Calculated properties

## GaIrYLa (Amm2)
optB86b-vdW results
electronic density of states near the Fermi level (within about 0.2 eV): 0.825 states/eV per atom
mean magnitude of the group velocity on the Fermi surface: 3.157 10⁵ m/s

## In₂AgCa₃ (P4/mmm)
HSE06 results
remark: doubtful
electronic density of states near the Fermi level (within about 0.2 eV): 0.412 states/eV per atom

## Ti3W4, (0001) film, about 13 Å thick ({111} on the underlying cubic axes)
MS-PBEl results
electronic density of states near the Fermi level (within about 0.2 eV): 0.875 states/eV per atom

## TiTa₃C₄ (R-3m), (11-20) facet, slab thickness = 7.8 Å
r2SCAN+SOC results
electronic density of states near the Fermi level (within about 0.2 eV): 0.323 states/eV per atom

## Pt2AgB (P21/m)
AM05 results
electronic density of states near the Fermi level (within about 0.2 eV): 0.256 states/eV per atom

## Al₄CoSc₂Ge₂ (I4/mmm), (100) facet, slab thickness = 8.0 Å
PBEsol results
electronic density of states near the Fermi level (within about 0.2 eV): 0.631 states/eV per atom

## AuPtNb (Cmcm)
LDA (VWN) results
electronic density of states near the Fermi level (within about 0.2 eV): 0.604 states/eV per atom

## Bi₂NiTi₄ (I4/mcm), (101) facet, slab thickness = 10.8 Å
PBEsol results
electronic density of states near the Fermi level (within about 0.2 eV): 1.102 states/eV per atom
spin polarization around the Fermi energy: -0.20 %
maximum site-projected spin moment: 0.494 Bohr magnetons